NiHf2GeTe5 [P-3m1, no. 164] | r²SCAN+rVV10 | D_calc: 7.54 g/cc | energy relative to competing phases: 74 meV/atom | E_coh: 4.53 eV/atom | density of states at the Fermi level: 0.20 per eV per atom